| compound | space group | system | theory | remark | result |
|---|---|---|---|---|---|
| β-ZrF4(100) | - | ligand transfer F* + TiCl4 → Cl* + TiFCl3, which hands Cl to a top Zr atom (originally bonded to 6 F; already with 1 Cl in place of as many F), 1.54 nm² cell | RPBE//r²SCAN+rVV10 | r2SCAN+rVV10 missed its lab check on barriers; a higher saddle may lie on the way; a lower path may exist | activation barrier (from the adsorbed state) 1.23 eV; transition-state energy (relative to the separated reactants) 1.92 eV; reverse barrier (from the adsorbed products) 0.97 eV; overall barrier (largest rise from any state to a later one, desorption included) 1.92 eV |
| α-quartz silica | - | defect pair of Li at an interstitial site and substitutional B on the Si site, in its lowest form at each charge | HSE06 | not checked against measurements | transition level above valence band (+1/0) 0.78 eV |
| HfZrO4 | Pc | F on O's site next to La on Zr's site, polar orthorhombic phase, Hf and Zr in alternate (001) planes, charge -1, spin 1/2, on the O site with 1 Hf and 2 Zr at a mean 2.11 Å, about C1 symmetry, nucleus: Hf with 7 O at 2.06 to 2.23 Å, 3.38 Å from the atom with the most spin | DD-PBE0 on HSE06 geometries | hardly checked against measurements for such a metal; this charge is never the stable one; the isotropic part lacks core polarization | isotropic ¹⁷⁷Hf hyperfine coupling a 25.5 MHz; axial ¹⁷⁷Hf hyperfine coupling b (A∥ = a + 2b) -0.86 MHz |
| the reaction MoO2(acac)2* → MoO2(acac)* + acac* on Mo(321) precovered with 1.2 acac per nm² | - | 1.67 nm² cell, acac: acetylacetonate | rev-vdW-DF2 | this method missed its lab check on clean surfaces' barriers; the barrier may be far too high, as the path may not begin at the reactant's lowest pose; DFT didn't follow the whole path | activation barrier from the adsorbed reactant 0.89 eV; energy of the transition state relative to the gas-phase reactant -5.29 eV |
| tetragonal (P42/nmc) ZrO2 with La on 6.25% of the cation sites, Sc on 6.25% of the cation sites and compensating vacancies on 3.12% of the O sites | - | stress-free, one quasi-random Zr28La2Sc2O62 cell | HSE06 on r²SCAN+rVV10 geometries | not checked against measurements; a more distorted form of the stress-free polar phase is lower; the tetragonal cell is distorted, and is tetragonal only on average | highest filled level relative to the polar Pca21 phase's (aligned at the anions) -0.17 eV; lowest empty level relative to the polar Pca21 phase's (aligned at the anions) 0.39 eV |
| amorphous ternary oxide containing indium and gallium in a mole ratio of 3 to 1 | - | Ga atom (bonded to 5 O; 3.57 Å from the defect) at interstitial H (charge +1; as a hydroxyl; nearest metals In at 2.5 Å, In at 2.7 Å, In at 2.9 Å, In at 3.2 Å and In at 3.3 Å) | r²SCAN | such values missed their lab check; a learned potential made the glass; the sign means little, as η is near 1 | quadrupole coupling C_Q of ⁷¹Ga 20.4 MHz; field-gradient asymmetry η 0.97 |
| pristine hexagonal La2O3(0001) | - | surface O atom (bonded to 3 La, and to Si of the adsorbate; 0.4 Å above the adsorbate-free surface's top heavy atom) beside reacted SiMe3Cl (split into C3H9Si (on O) and Cl (on La)), coverage 0.83 per nm² | HSE06 ΔSCF on r²SCAN+rVV10 geometries | its lab check passed, but had no case like this; the substrate's O line converged slowly; other products may be lower; a little less sure, as it converged slowly | core-level O 1s binding-energy shift (relative to the substrate's own line) 2.16 eV |
| 4H-SiC(0001) surface with 1 ML OH (one per outermost Si atom) | - | ordered monolayer of the aminosilane C10H17NSi (O-H* + R-SiMe2(NMe2) → O-SiMe2R* + HNMe2, R = phenyl), 3.05 molecules per nm², 2 per cell | rev-vdW-DF2 | this kind of calculation missed its lab check; on the hexagonally stacked one of this polytype's two terraces; such changes were mostly too negative; the uncoated slab has two close forms, which differ in work function | change in work function on coating (the step in the vacuum level, with no band bending) -0.36 eV |
| a Ge vacancy near the interface of SiO2 on Si0.5Ge0.5(001) strained to Si | - | 6.4 Å into the Si0.5Ge0.5 from interface 1, at a site bonded to 2 Ge + 2 Si | HSE06 | one site in one model; a nearby site is lower; a lower state of another sort isn't counted; this method missed its lab check | transition level above valence band of amorphous SiO2 (-1/-2) 4.47 eV; transition level below conduction band of amorphous SiO2 (-1/-2) 3.00 eV |
| (Mg, Hf) co-doped layered hexagonal AlN with 16.7% Mg and 16.7% Hf on the cation sites, layers held flat | - | clamped to the wurtzite phase's (0001) plane at 0% biaxial strain, one quasi-random Al32Mg8Hf8N48 cell | r²SCAN | not checked against measurements | lattice constant a 3.239 Å; lattice constant c 4.529 Å |
| gaseous AlH2(OiPr) | - | name: dihydrido(isopropoxo)aluminium | G0W0@ωB97X-D3(BJ)//ωB97X-D3(BJ) | not checked against measurements | binding energy of occupied level 2 (counted from the highest, with levels of like energy grouped) 10.8 eV; binding energy of occupied level 3 (counted from the highest, with levels of like energy grouped) 11.5 eV; binding energy of occupied level 4 (counted from the highest, with levels of like energy grouped) 12.9 eV; binding energy of occupied level 5 (counted from the highest, with levels of like energy grouped) 13.0 eV; binding energy of occupied level 6 (counted from the highest, with levels of like energy grouped) 13.4 eV; binding energy of occupied level 7 (counted from the highest, with levels of like energy grouped) 13.9 eV |
| an antiparallel bilayer of CdI2-type ZnBr2 on SnS2 in AbC BaC stacking | - | sites lettered from the bottom, anions in capitals, strained to a common lattice | optB86b-vdW | not checked against measurements; sensitive to the choice of valence shells | energy relative to AbC AcB stacking 1.72 meV per unit cell; interlayer spacing between the facing atomic planes 3.141 Å |